Crystal; Symmetry; Case; Method; Remark; Result
(100)-oriented Nb3Se5Cl7 surface; P2_1/m, monoclinic; terminated by 2 Cl over Se, Nb and Se2Cl; r2SCAN+rVV10; -; displacement of surface chlorine atoms away from the middle of the slab 0.04 Å
MgTiN2 (magnesium titanium nitride); I4_1/amd, tetragonal; (101) slab, terminated by MgN over TiN, from the bulk band edges; r²SCAN; -; ionisation energy 3.62 eV
sinoite (disilicon dinitride oxide); -; Mo_Si, in the growth that favours it most; r2SCAN with HSE06 band edges; further charges may be stable; defect formation enthalpy with the Fermi energy at midgap 3.15 eV
(101)-oriented intermetallic Sc3MgRh2 surface; P4/mmm, tetragonal; terminated by ScMg over Sc and, on the other side, terminated by Sc over Rh; r²SCAN; -; "surface energy γ̄ (mean of top and bottom surfaces) 1.66 J/m^2; mean tensile surface stress averaged over in-plane directions 0.7 N/m"
SnGeS3; P2_1/c, monoclinic; H_i, in the growth that favours it most; r2SCAN+rVV10 with HSE06 band edges; -; "defect formation energy ΔH_D,q (q = +1, E_F = E_V) 0.42 eV; defect formation energy ΔH_D,q (q = 0, E_F = E_V) 2.07 eV; defect formation energy ΔH_D,q (q = -1, E_F = E_V) 2.65 eV"
(001)-oriented intermetallic LaPdIn5 surface; P4/mmm, tetragonal; terminated by 2 In over Pd; r²SCAN; -; work function 4.20 eV
Cs2Te2; Pbam; Br on Te's site, in the growth that favours it most; r2SCAN+rVV10 with HSE06 band edges; -; "defect formation energy ΔH_D,q (q = +1, E_F = E_V) 0.46 eV; defect formation energy ΔH_D,q (q = 0, E_F = E_V) 0.96 eV; defect formation energy ΔH_D,q (q = -1, E_F = E_V) 1.76 eV"
MgCd4Te5; R3m; (01-120) surface, ending in MgCd4Te5 over MgCd4Te5, from the bulk band edges; HSE; -; ionisation energy 5.82 eV